Computed values

Crystal & Space group & Method & Result \\
\hline
La₃Ge & No. 62 & DFT (r2SCAN) & atomic volume 33.5 Å³/atom \\
SnHf₄C₂Sb & No. 187 & DFT (r2SCAN) & tin electric field gradient (V_zz) -29.1 ×10²¹ V/m²; quadrupole asymmetry parameter for tin 0.00; carbon electric field gradient (V_zz) 0.09 ×10²¹ V/m²; quadrupole asymmetry parameter for carbon 0.00; antimony electric field gradient (V_zz) -15.9 ×10²¹ V/m²; quadrupole asymmetry parameter for antimony 0.00 \\
WYb₂O₆ & No. 13 & DFT (r2SCAN) & distance to the convex hull 0.0 meV per atom; cohesive energy 6.30 eV per atom; mass density 9.64 g/cm3; DFT+SOC formation energy -3.091 eV per atom \\
potassium hexafluorotantalate(V) & No. 225 & DFT (r2SCAN) & potassium electric field gradient (V_zz) 0.00 ×10²¹ V/m²; tantalum electric field gradient (V_zz) 0.00 ×10²¹ V/m²; fluorine electric field gradient (V_zz) 4.32 ×10²¹ V/m²; quadrupole asymmetry parameter for fluorine 0.00 \\